DFT results

## clean Rh(111), ordered monolayer of the sulfonic acid C4H10O3S (R-SO3H → RSO3* + ½ H2, R = butyl)
rev-vdW-DF2 results
remark: this kind of calculation missed its lab check
packing density with the lowest energy per molecule (out of 3.22, 4.02 and 4.6): 3.22 molecules/nm²

## uncovered β-Ga2O3 (010) surface, ordered monolayer of the sulfonic acid C4H10O3S (R-SO3H → RSO3* + H*, R = butyl, H* on a surface anion)
r2SCAN+rVV10 on rev-vdW-DF2 geometries results
remark: this kind of calculation missed its lab check
packing density with the lowest energy per molecule (out of 1.46, 2.91 and 4.37): 1.46 molecules/nm²